At the binary-encounter-Bethe (BEB) theory on G0W0 levels//ωB97X-D3(BJ) level, gaseous SiH2F2 (name: difluorosilane) (remark: not checked against measurements) shows a ⟨σ_ion v⟩ for Maxwellian electrons at kT_e = 2 eV of 2.3e-17 m³/s, a ⟨σ_ion v⟩ for Maxwellian electrons at kT_e = 3 eV of 3.4e-16 m³/s, a ⟨σ_ion v⟩ for Maxwellian electrons at kT_e = 5 eV of 3.5e-15 m³/s and a ⟨σ_ion v⟩ for Maxwellian electrons at kT_e = 10 eV of 2.6e-14 m³/s.

At the binary-encounter-Bethe (BEB) theory on G0W0 levels//ωB97X-D3(BJ) level, gaseous C5F12 (name: perfluoropentane) (remark: not checked against measurements) shows a ⟨σ_ion v⟩ for Maxwellian electrons at kT_e = 2 eV of 3.2e-17 m³/s, a ⟨σ_ion v⟩ for Maxwellian electrons at kT_e = 3 eV of 6e-16 m³/s, a ⟨σ_ion v⟩ for Maxwellian electrons at kT_e = 5 eV of 8e-15 m³/s and a ⟨σ_ion v⟩ for Maxwellian electrons at kT_e = 10 eV of 7.3e-14 m³/s.

According to binary-encounter-Bethe (BEB) theory on G0W0 levels//ωB97X-D3(BJ), gaseous AlCl2(OEt) (name: dichloro(ethoxo)aluminium) (remark: not checked against measurements) has a ⟨σ_ion v⟩ for Maxwellian electrons at kT_e = 2 eV of 2.3e-16 m³/s, a ⟨σ_ion v⟩ for Maxwellian electrons at kT_e = 3 eV of 2.4e-15 m³/s, a ⟨σ_ion v⟩ for Maxwellian electrons at kT_e = 5 eV of 1.9e-14 m³/s and a ⟨σ_ion v⟩ for Maxwellian electrons at kT_e = 10 eV of 1.1e-13 m³/s.

At the binary-encounter-Bethe (BEB) theory on G0W0 levels//ωB97X-D3(BJ) level, gaseous Hf(iPr)(NMe2)3 (name: tris(dimethylamido)(isopropyl)hafnium) (remark: not checked against measurements) shows a ⟨σ_ion v⟩ for Maxwellian electrons at kT_e = 2 eV of 1.8e-15 m³/s, a ⟨σ_ion v⟩ for Maxwellian electrons at kT_e = 3 eV of 1.1e-14 m³/s, a ⟨σ_ion v⟩ for Maxwellian electrons at kT_e = 5 eV of 6.4e-14 m³/s and a ⟨σ_ion v⟩ for Maxwellian electrons at kT_e = 10 eV of 3e-13 m³/s.

At the binary-encounter-Bethe (BEB) theory on G0W0 levels//ωB97X-D3(BJ) level, gaseous GeH3 (name: germyl radical) (remark: not checked against measurements) shows a ⟨σ_ion v⟩ for Maxwellian electrons at kT_e = 2 eV of 2.7e-16 m³/s, a ⟨σ_ion v⟩ for Maxwellian electrons at kT_e = 3 eV of 1.8e-15 m³/s, a ⟨σ_ion v⟩ for Maxwellian electrons at kT_e = 5 eV of 1e-14 m³/s and a ⟨σ_ion v⟩ for Maxwellian electrons at kT_e = 10 eV of 4.6e-14 m³/s.

At the binary-encounter-Bethe (BEB) theory on G0W0 levels//ωB97X-D3(BJ) level, gaseous SeO(OH) (name: hydroxooxoselenium) (remark: not checked against measurements) shows a ⟨σ_ion v⟩ for Maxwellian electrons at kT_e = 2 eV of 1.5e-16 m³/s, a ⟨σ_ion v⟩ for Maxwellian electrons at kT_e = 3 eV of 1.2e-15 m³/s, a ⟨σ_ion v⟩ for Maxwellian electrons at kT_e = 5 eV of 8.3e-15 m³/s and a ⟨σ_ion v⟩ for Maxwellian electrons at kT_e = 10 eV of 4.5e-14 m³/s.

At the binary-encounter-Bethe (BEB) theory on G0W0 levels//ωB97X-D3(BJ) level, gaseous Zr(OtBu)3 (name: tris(tert-butoxo)zirconium) (remark: not checked against measurements) shows a ⟨σ_ion v⟩ for Maxwellian electrons at kT_e = 2 eV of 2e-15 m³/s, a ⟨σ_ion v⟩ for Maxwellian electrons at kT_e = 3 eV of 1.1e-14 m³/s, a ⟨σ_ion v⟩ for Maxwellian electrons at kT_e = 5 eV of 6.5e-14 m³/s and a ⟨σ_ion v⟩ for Maxwellian electrons at kT_e = 10 eV of 3.2e-13 m³/s.

At the binary-encounter-Bethe (BEB) theory on G0W0 levels//ωB97X-D3(BJ) level, gaseous Rh(CO)3(NO) (name: tricarbonyl(nitrosyl)rhodium) (remark: not checked against measurements) shows a ⟨σ_ion v⟩ for Maxwellian electrons at kT_e = 2 eV of 5.8e-16 m³/s, a ⟨σ_ion v⟩ for Maxwellian electrons at kT_e = 3 eV of 3.9e-15 m³/s, a ⟨σ_ion v⟩ for Maxwellian electrons at kT_e = 5 eV of 2.2e-14 m³/s and a ⟨σ_ion v⟩ for Maxwellian electrons at kT_e = 10 eV of 1.1e-13 m³/s.

According to binary-encounter-Bethe (BEB) theory on G0W0 levels//ωB97X-D3(BJ), gaseous MgCl(NiPr2) (name: chloro(diisopropylamido)magnesium) (remark: not checked against measurements) has a ⟨σ_ion v⟩ for Maxwellian electrons at kT_e = 2 eV of 8.3e-16 m³/s, a ⟨σ_ion v⟩ for Maxwellian electrons at kT_e = 3 eV of 6e-15 m³/s, a ⟨σ_ion v⟩ for Maxwellian electrons at kT_e = 5 eV of 3.7e-14 m³/s and a ⟨σ_ion v⟩ for Maxwellian electrons at kT_e = 10 eV of 1.9e-13 m³/s.

At the binary-encounter-Bethe (BEB) theory on G0W0 levels//ωB97X-D3(BJ) level, gaseous SnCl(NH2)3 (name: triamidochlorotin) (remark: not checked against measurements) shows a ⟨σ_ion v⟩ for Maxwellian electrons at kT_e = 2 eV of 3.8e-16 m³/s, a ⟨σ_ion v⟩ for Maxwellian electrons at kT_e = 3 eV of 3.3e-15 m³/s, a ⟨σ_ion v⟩ for Maxwellian electrons at kT_e = 5 eV of 2.1e-14 m³/s and a ⟨σ_ion v⟩ for Maxwellian electrons at kT_e = 10 eV of 1.1e-13 m³/s.

According to binary-encounter-Bethe (BEB) theory on G0W0 levels//ωB97X-D3(BJ), gaseous SiCl2(NCO) (name: dichloro(isocyanato)silicon) (remark: not checked against measurements) has a ⟨σ_ion v⟩ for Maxwellian electrons at kT_e = 2 eV of 2.5e-16 m³/s, a ⟨σ_ion v⟩ for Maxwellian electrons at kT_e = 3 eV of 2.3e-15 m³/s, a ⟨σ_ion v⟩ for Maxwellian electrons at kT_e = 5 eV of 1.6e-14 m³/s and a ⟨σ_ion v⟩ for Maxwellian electrons at kT_e = 10 eV of 9e-14 m³/s.

At the binary-encounter-Bethe (BEB) theory on G0W0 levels//ωB97X-D3(BJ) level, gaseous InMe3(PH3) (name: trimethyl(phosphine)indium) (remark: not checked against measurements) shows a ⟨σ_ion v⟩ for Maxwellian electrons at kT_e = 2 eV of 7.4e-16 m³/s, a ⟨σ_ion v⟩ for Maxwellian electrons at kT_e = 3 eV of 5.3e-15 m³/s, a ⟨σ_ion v⟩ for Maxwellian electrons at kT_e = 5 eV of 3.1e-14 m³/s and a ⟨σ_ion v⟩ for Maxwellian electrons at kT_e = 10 eV of 1.5e-13 m³/s.

At the binary-encounter-Bethe (BEB) theory on G0W0 levels//ωB97X-D3(BJ) level, gaseous HfCl4(AsH3) (name: (arsine)tetrachlorohafnium) (remark: not checked against measurements) shows a ⟨σ_ion v⟩ for Maxwellian electrons at kT_e = 2 eV of 4.4e-16 m³/s, a ⟨σ_ion v⟩ for Maxwellian electrons at kT_e = 3 eV of 4.3e-15 m³/s, a ⟨σ_ion v⟩ for Maxwellian electrons at kT_e = 5 eV of 3.1e-14 m³/s and a ⟨σ_ion v⟩ for Maxwellian electrons at kT_e = 10 eV of 1.7e-13 m³/s.

According to binary-encounter-Bethe (BEB) theory on Hartree-Fock orbitals with an ωB97M-V threshold, gaseous Cr(CO)5(PH3) (name: pentacarbonyl(phosphine)chromium) (remark: not checked against measurements; its ionization threshold is unsure) has a ⟨σ_ion v⟩ for Maxwellian electrons at kT_e = 2 eV of 6.5e-16 m³/s, a ⟨σ_ion v⟩ for Maxwellian electrons at kT_e = 3 eV of 3.9e-15 m³/s, a ⟨σ_ion v⟩ for Maxwellian electrons at kT_e = 5 eV of 2.2e-14 m³/s and a ⟨σ_ion v⟩ for Maxwellian electrons at kT_e = 10 eV of 1.2e-13 m³/s.

According to binary-encounter-Bethe (BEB) theory on G0W0 levels//ωB97X-D3(BJ), gaseous Ni(CO)3(PMe3) (name: tricarbonyl(trimethylphosphine)nickel) (remark: not checked against measurements) has a ⟨σ_ion v⟩ for Maxwellian electrons at kT_e = 2 eV of 8.5e-16 m³/s, a ⟨σ_ion v⟩ for Maxwellian electrons at kT_e = 3 eV of 5.3e-15 m³/s, a ⟨σ_ion v⟩ for Maxwellian electrons at kT_e = 5 eV of 3.1e-14 m³/s and a ⟨σ_ion v⟩ for Maxwellian electrons at kT_e = 10 eV of 1.6e-13 m³/s.

At the binary-encounter-Bethe (BEB) theory on G0W0 levels//ωB97X-D3(BJ) level, gaseous SiHI2 (name: diiodosilyl radical) (remark: not checked against measurements) shows a ⟨σ_ion v⟩ for Maxwellian electrons at kT_e = 2 eV of 8.6e-16 m³/s, a ⟨σ_ion v⟩ for Maxwellian electrons at kT_e = 3 eV of 6e-15 m³/s, a ⟨σ_ion v⟩ for Maxwellian electrons at kT_e = 5 eV of 3.3e-14 m³/s and a ⟨σ_ion v⟩ for Maxwellian electrons at kT_e = 10 eV of 1.4e-13 m³/s.